Computed values

Crystal	Symmetry	System	Method	Remark	Result
ZrHf4S4Se6	-	Sb_Se center (site 4 of 6) in a sheet, dopant: Sb, 8.33%	PBEsol	doubtful	net spin moment of the cell 0.298 μB; largest spin moment on one atom 0.057 μB
ZnCd4SSe4	R3m, rhombohedral	-	Stillinger-Weber (force field)	-	lowest optical phonon at the zone centre (negative if imaginary) 40.40 cm⁻¹
Mo2WTa	P4/mmm, tetragonal	neutral V_W center, 32-atom supercell	r2SCAN+SOC	-	density of states within about 0.4 eV of the Fermi level 0.604 states/eV per atom
Sn3Ge4	P1, triclinic	-	HSE06	-	density of states within about 0.4 eV of the Fermi level 0.043 states/eV per atom
HfZn2O4	Imma, orthorhombic	neutral V_Zn center (4-fold site), 28-atom host supercell, chemical potentials taken from the elemental phases	MACE-MPA-0 (machine-learned potential)	-	formation energy 4.8 eV
TlK	-	thin (11-20)-oriented layer, thickness ≈ 11 Å, Hg substituted for the outermost Tl	PBEsol	doubtful: the cells may differ in a second way, such as a distortion that only some of them made, so their differences needn't come from the stated change	work function 2.7 eV
YSc4In3N8	C2/m	neutral N vacancy (next to 2 In and 4 Sc), 32-atom cell, from the pure elements	LDA	doubtful: it includes the strain energy of another functional's geometry	formation energy 2.9 eV
LaRh2P2	I4/mmm	neutral Rh vacancy (5-fold site), 30-atom cell	HSE06	-	density of states within about 0.4 eV of the Fermi level 0.317 states/eV per atom
Ta4AlC3	P63/mmc	W substituting for Ta (3-fold site), 3.12% W	HSE06	-	density of states within about 0.4 eV of the Fermi level 0.271 states/eV per atom
IrSF	P3m1, trigonal	2D form, 1L	rVV10	doubtful	ionization potential 5.8 eV
CaBaAs2	P-6m2, hexagonal	-	TASK	-	mean electron effective mass 0.27 electron masses
Cd6SSe2Te3	Pmm2, orthorhombic	neutral S_i center, 24-atom supercell	HSE06	-	calculated widest gap near the Fermi level 1.532 eV; calculated gap between filled and empty levels 1.532 eV